Calculated properties

Crystal; Symmetry; Case; Functional; Theoretical smallest direct gap [eV]
Cu2TlKCl4(010) slab; I222; d_slab = 11.0 Å; DFT-r2SCAN; 3.030